Computed values

## Ge3 Se2 Sn1 Te2(010) surface (Cm), thickness t = 10.3 Å
PBEsol results
electron affinity: 4.15 eV

## tetragonal PbWO4(001) surface, thickness t = 8.7 Å
PBE results
electron affinity: 3.87 eV

## stishovite (SiO2), (001) surface plane, thickness t = 6.7 Å
PBE+D3(BJ) results
electron affinity: 4.55 eV
lab value: SiO2 (amorphous): electron affinity = 0.9 eV (298 K)

## anatase-type SnO2(100) surface, thickness t = 8.0 Å
PBE+D3(BJ) results
electron affinity: 5.12 eV
lab value: SnO2 (P42/mnm): electron affinity = 4.8 eV